Computed values

- Li8CeO6 [R-3, rhombohedral]: r²SCAN shear modulus 52.2 GPa, modulus of elasticity in tension 130 GPa, Poisson's ratio ν 0.24, density 3.35 g/cm3, hydrostatic bulk modulus 84.2 GPa, Ranganathan–Ostoja-Starzewski anisotropy index 0.62